Computed values

* bare GaAs(110) slab, recoil ejection of Ga from the surface, Ga recoil at polar 25° from the outward normal, random open azimuth, Ga 0.66 Å below the topmost atom with 3 bonds to surface As atoms, 1.35 nm² slab cell, 0 K: r2SCAN molecular dynamics (remark: not checked against measurements) estimated outward kinetic energy of the ejected Ga atom after a recoil of 6.752 eV 0.21 eV, estimated outward kinetic energy of the ejected Ga atom after a recoil of 7.209 eV 0.52 eV, estimated outward kinetic energy of the ejected Ga atom after a recoil of 9.239 eV 2.20 eV